Computed values

Y<sub>3</sub>InP<sub>4</sub> (Pm-3m, cubic) / PBEsol / volume: 21.9 Å³/atom
CdHgCl<sub>4</sub> (C2/m, monoclinic) / PBE+D3(BJ) / volume: 25.5 Å³/atom
Ag<sub>6</sub>AsPS<sub>8</sub> (Pm, monoclinic) / r2SCAN (remark: doubtful: it includes the strain energy of another functional's geometry) / mixing energy relative to Ag<sub>3</sub>PS<sub>4</sub> and Ag<sub>3</sub>AsS<sub>4</sub> in the Pmn21 structure: 1.043 meV per atom
GdEuO<sub>2</sub> (11-20) (R3m, rhombohedral), thickness t = 7.7 Å / MACE-MPA-0 (machine-learned potential) / surface energy: 0.59 J/m²